Calculated properties

* C6 Nb5 Ti1 (C2/m, monoclinic), neutral niobium vacancy (V_{Nb}) (site 3 of 3), 36-atom cell, μi = μi(pure element): BEEF-vdW (remark: doubtful: it includes the strain energy of another functional's geometry) ΔEf 4.92 eV
* ilmenite-type ZnSiO3 (R-3), Ta substituting for Zn, 1 in 8: HSE06 calculated largest energy gap near the Fermi level 4.089 eV, calculated energy of the lowest unoccupied state relative to the highest occupied state 1.079 eV, total spin moment ms of the cell 3 μB, maximum spin magnetic moment on a single atom 1.292 μB
* Ge1 Nb2 (I4/mcm, tetragonal), hafnium incorporated on the niobium sublattice (Hf_{Nb}), substituted fraction x = 1/16: rev-vdW-DF2 density of electronic states g(E) within roughly 0.4 eV on either side of the Fermi level 0.715 states/eV per atom
* TiTaNbRu3 (P4mm), neutral Nb-on-Ta antisite, 24-atom cell: r2SCAN avg. 1NN radial relaxation around the defect (+ outward, − inward) 0.009 angstrom, max. displacement of host atoms 0.012 angstrom
* Al1 In6 Sb7 (I-4m2, tetragonal), neutral antimony vacancy (V_{Sb}) (site 2 of 4), 28-atom cell, μi = μi(pure element): HSE06 (remark: doubtful: it includes the strain energy of another functional's geometry) ΔEf 2.54 eV
* Au2 Ta3 (I4/mmm, tetragonal): EAM (force field) (remark: doubtful: it relaxed to a cell whose proportions differ from the given one's by over 8%) bulk elastic modulus 159 GPa
* Be1 Cd3 S4 (I-42m, tetragonal), bromine incorporated on the sulfur sublattice (Br_{S}), 25% Br-doped: r2SCAN unit-cell parameter a 5.721 angstrom, cell length c 11.36 angstrom, mean dopant–nearest-neighbour distance 2.293 angstrom, atomic volume change ΔΩ/Ω0 2.529 %
* V3Mo3Sn2 (R32), neutral V vacancy, 32-atom cell, from the pure elements: r2SCAN ΔEf 2.63 eV
* Cl6 Re1 Tl2 (Fm-3m, cubic), (111) surface, 5.6 Å slab: BLYP (remark: not the ground state) net spin moment 0.33 μB/atom
* ScTi5Co6 (Immm), (001) surface, 12.6 Å film: r2SCAN (remark: doubtful) avg. NN distance rNN 2.528 angstrom, height difference between the highest and lowest nuclei in the film 10.74 angstrom, minimum distance between any two atoms 2.433 angstrom
* Ag2 Co2 Cu1, thin (001)-oriented layer, thickness ≈ 11 Å, indices referred to the ordered cell, Ni substituted for the outermost Ag: PBEsol vacuum work function 4.79 eV
* At1 Cd4 Cl7 (P1, triclinic): PBEsol calculated E_gap 2.31 eV